Computed values

W3MoS4Se4 (space group P3m1); GFN1-xTB (tight binding); volume: 18.0 Å³/atom
FeNiB2 (space group P21/m), +1.5% strain applied along the [100] axis; GGA-PBEsol; volume: 7.7 Å³/atom
YScN2 (space group P-4m2); MACE-MPA-0+D3(BJ) (machine-learned potential); volume: 16.1 Å³/atom
Sn2AsBr (space group Amm2), at a pressure of 1.5 GPa; LDA; volume: 24.7 Å³/atom